unpassivated silicon (100) in the p(2×2) tilted-dimer structure, O atom (bonded to C; 4.1 Å above the adsorbate-free surface's top heavy atom) of intact adsorbed Mo(CO)6, surface concentration Γ = 0.85 nm⁻² by r2SCAN ΔSCF on r2SCAN+rVV10 geometries (remark: not checked against measurements; at best metastable, as a reacted form is lower) => initial-state part of the O 1s shift (relative to O bonded to C in gaseous hexacarbonylmolybdenum) 0.66 eV
gaseous TeMe(OMe) by PBE0-D3(BJ) => dipole moment μ 1.72 D, energy of the highest occupied molecular orbital -5.93 eV, calculated ΔE_HOMO-LUMO 4.56 eV, E_ZPVE 204.6 kJ mol⁻¹, S⦵(298 K) 350 J/(mol K), strongest infrared absorption peak, harmonic wavenumber 1084 cm⁻¹
RuAl (space group Pm-3m) by r2SCAN meta-GGA (remark: not checked against measurements) => bulk Sharvin conductance per unit area in the [111] direction at 300 K 1.39 ×10¹⁵ S/m²
oxygen vacancy near the a-HfO2/a-In2O3 interface, 0.0 Å into the amorphous HfO2 from interface 1, total charge +1, reaction: H in the O vacancy → the vacancy + H on a nearby anion by HSE06 + transition-state theory with a kT/h prefactor (remark: one path at one site in one model; an end point may not be fully relaxed; may include a change elsewhere in the stack; more than one step, with one saddle converged; not checked against measurements) => log₁₀ of the forward reaction rate (s⁻¹) including zero-point energy at 125 °C -13.4, log₁₀ of the forward reaction rate (s⁻¹) including zero-point energy at 400 °C -2.4
Si28B24N54C8H10 model of amorphous SiBCN with 8 at.% hydrogen, one H2 molecule, bottleneck in one glass cell, saddle-point geometry, ring composition 4 Si + 3 B + 7 N, center-to-nearest-atom distance 1.89 Å in the unperturbed host, shortest contact r(H···N) = 1.93 Å by r2SCAN+rVV10 (remark: the glass is a bond-switching model; for the intact gas, which may also react with the glass) => highest harmonic vibrational wavenumber of the guest in the rigid glass 4400 cm⁻¹, ω_harm of the guest (2nd highest mode, fixed host) 1080 cm⁻¹, rigid-host harmonic frequency ω of guest mode 3 (in descending order of frequency) 700 cm⁻¹, rigid-host harmonic frequency ω of guest mode 4 (in descending order of frequency) 550 cm⁻¹, rigid-host harmonic frequency ω of guest mode 5 (in descending order of frequency) 450 cm⁻¹
interstitial N in the subsurface of Si-terminated tetragonal MoSi2(112), 4 N* per cell, areal density 4.8 nm⁻², weakest-binding one moved to its minimum-energy site in the first 2.15 Å under the surface, other N* staying adsorbed by rev-vdW-DF2 => vertical position of N above the clean surface's outermost atoms -1.11 Å, nearest-neighbor N–Si distance 1.72 Å, distance d_N–N to the nearest neighbouring N of the overlayer 2.60 Å, AIM atomic charge q_N -1.98 e
ceria (CeO2) (space group Fm-3m), Sc on Ce's site by HSE06 hybrid DFT => nearest-neighbor Sc-O distance (charge state +2) 2.05 Å, off-center displacement of Sc (charge state +2) 0.42 Å, nearest-neighbor Sc-O distance (charge state +1) 2.08 Å, off-center displacement of Sc (charge state +1) 0.39 Å, nearest-neighbor Sc-O distance (charge state -1) 2.30 Å, off-center displacement of Sc (charge state -1) 0.02 Å
aqueous oxidation of the Si-Si bond of Si(OSiH3)3-SiH3 (a cluster model of silicon under its native oxide) by H2O2, oxidation in a single elementary step, 1 molar etchant, 3 more waters included explicitly by LC-ωPBE-D3(BJ)/SMD//B3LYP-D4 (remark: this method missed its lab check) => ΔG‡ at 25 °C (maximum rise in G from the reactants or any prior minimum) 134.7 kJ mol⁻¹, log10 of the Eyring rate constant per bond (s⁻¹) at 25 °C and 1 M etchant -10.8
Be-Zr co-doped wurtzite GaN with 8.33% Be and 8.33% Zr on the cation sites, no applied stress, one SQS realization with cell contents Ga40Be4Zr4N48 by r2SCAN meta-GGA (remark: the same calculation in r2SCAN+rVV10 missed its lab check) => electronic dielectric constant in the basal plane 5.63, optical dielectric constant along the c-axis 5.83
PH3 adsorbed on Si-terminated IrSi(011) (axes b < a < c) by rev-vdW-DF2 (remark: this method missed its lab check on binding energies) => harmonic Gibbs free energy of adsorption at 10 Pa and 200 °C 0.02 eV, harmonic Gibbs free energy of adsorption at 10 Pa and 300 °C 0.26 eV, harmonic Gibbs free energy of adsorption at 10 Pa and 400 °C 0.51 eV
gas-phase dissociative ionization e⁻ + TeMe(NHMe) → TeMe⁺ + NHMe + 2 e⁻ by B2GP-PLYP-D3(BJ)//ωB97X-D3(BJ) (remark: not checked against measurements) => thermodynamic threshold energy at 0 K 10.22 eV
surface reaction RhCl(CO)2(ads) + SiCl3(ads) → Rh(CO)2(ads) + SiCl4(ads) on the Si-terminated (011) surface of MnP-type RhSi (lattice parameters b < a < c) by optB88-vdW//rev-vdW-DF2 (remark: this method puts whole depositions too far uphill) => ΔE of reaction with adsorbates at infinite separation 0.62 eV
cubic Rh (space group No. 225), freestanding 1.76 nm (111) film, thickness: 8 atomic layers, adsorbate: O (ordered, top side only), coverage: 8 atoms/nm² by RPBE on rescaled r2SCAN geometries (remark: this method missed its lab check on elements' work functions) => average work function of the top and bottom surfaces 5.44 eV
HBr adsorbed on bare NiSi(010), in the setting Pnma, whose b is the shortest axis, coverage 0.89 per nm², intact by RPBE (remark: not checked against measurements; the thin slab distorts; the surface is metastable, as it has a lower form; at best metastable, as a reacted form is lower in r2SCAN+rVV10) => Ead (negative values indicate attraction to the surface) -0.02 eV
aqueous [ScF3(H2O)3] complex, octahedral structure, 2S + 1 = 1 by ωB97M-V/SMD//B3LYP-D4 with no outer waters => energy of the highest occupied molecular orbital -12.208 eV, E(LUMO) (may correspond to a diffuse state) 0.544 eV, continuum solvation energy -242.6 kJ mol⁻¹, total dipole moment 18.50 D
gaseous HfMe4, name: tetramethylhafnium by binary-encounter-Bethe (BEB) theory on Hartree-Fock orbitals with an ωB97M-V threshold (remark: not checked against measurements; Hartree-Fock's electronic state may differ from DFT's) => maximum total EI cross section 17.4 Å², electron impact energy at maximum σ_ion 69 eV
gas-phase reaction Ti(NMe2)(OMe)3 → Ti(NMe2)(OMe)2 + OMe by ωB97M-V//PBE0-D3(BJ) (remark: not checked against measurements; unsure, as CCSD(T) disagrees) => BDE at 298 K 379.1 kJ mol⁻¹, reaction free energy at 298 K and 1 bar 330 kJ mol⁻¹, reaction free energy at 500 K and 1 bar 293 kJ mol⁻¹, reaction free energy at 700 K and 1 bar 257 kJ mol⁻¹
surface reaction TiBr4* + AlH3* → AlH3Br* + TiBr3* on the Al-terminated γ-TiAl(110) surface by RPBE//rev-vdW-DF2 (remark: this method puts whole depositions too far uphill; a bond is so stretched that an adsorbate may be little more than its pieces; may include the slab's own magnetism) => ΔE of reaction with adsorbates at infinite separation -0.49 eV
aqueous cleavage of the Ga-O bond of Ga(OH)2(H2O)-OSn(OH)3 (a cluster model of an oxide of In, Ga, Zn or Sn, such as IGZO or ITO) by oxalic acid, 1 M etchant, 3 more waters treated explicitly, bond from the metal to the incoming group forms first by r2SCAN-D4/SMD//B3LYP-D4 (remark: this method missed its lab check; includes the metal's uptake of water; the metal may hold too few waters; forms with a further bridge, which can be much lower, were left out) => Gibbs free energy of association of the separated reactants into the reactant complex at 25 °C -83.7 kJ mol⁻¹, Gibbs energy of activation Δ‡G for TS1 measured from the isolated reactants (formation of the Ga-O bond, 25 °C) -77.2 kJ mol⁻¹, Gibbs energy change at 25 °C from the separated reactants to the first intermediate (bond uncleaved, metal bearing a new group other than water) -93.5 kJ mol⁻¹, ΔG_TS2 relative to the free reactants (Ga-O bond forming, T = 25 °C) -77.5 kJ mol⁻¹, ΔG of the second intermediate vs. separated reactants (bond intact, new ligand other than H2O on the metal, 25 °C) -141.2 kJ mol⁻¹, Gibbs free energy change from the isolated reactants to transition state 3 (gallium–oxygen bond scission) at 25 °C -76.8 kJ mol⁻¹
gaseous Nb(NMe2)5⁺, doublet, cation of: pentakis(dimethylamido)niobium by ωB97X-D3(BJ) => Hirshfeld charge on Nb 0.86 e, Hirshfeld charge of the most electron-rich dimethylamido ligand -0.05 e, highest sum of Hirshfeld atomic charges within one dimethylamido ligand 0.23 e, Hirshfeld spin population on the Nb atom -0.04, lowest integrated Hirshfeld spin density on a dimethylamido (NMe2) ligand 0.00, maximum Hirshfeld spin population (α − β) of one N(CH₃)₂ fragment 0.90
unimolecular decomposition of HfOF(g) to HfO(g) and F(g) by CCSD(T)//ωB97X-D3(BJ) (remark: not checked against measurements) => bond dissociation energy at 0 K 5.70 eV
methyl-terminated OSG (SiCOH) with Me/Si ≈ 0.67 (Si27C18O45H54 cell), reaction Si-O + HF → Si-F + H-O of one molecule with one Si-O bond, average of 3 typical bonds by r2SCAN on r2SCAN+rVV10 geometries (remark: barely checked against measurements; the glass is a bond-switching model; probably about 0.2 eV too low, to judge by coupled cluster on molecules) => ETS (vs. free gas + empty glass) 1.03 eV, energy barrier relative to the most stable pre-reaction complex at the bond 1.13 eV
MgO (space group Fm-3m), recoiling Mg atom, bonded to 6 O, 184-atom cell at 0 K, kicked about 3° off [111], 52° from pointing at a bonded neighbour, on a line that passes 0.2 Å from the O atom 3.6 Å ahead, one trajectory after a recoil of 67.5 eV by HSE06 on r2SCAN geometries (remark: not checked against measurements) => stored energy of the relaxed damage 9.68 eV
amorphous silicon oxycarbide with 9% C and no H (modelled as Si42C10O64), one HF molecule by r2SCAN on r2SCAN+rVV10 geometries (remark: not checked against measurements; the glass is a bond-switching model; for the intact gas, which may also react with the glass) => energy of solution at the energetically preferred site (w.r.t. the free gas, negative means bound, median of 5 model cells) -0.41 eV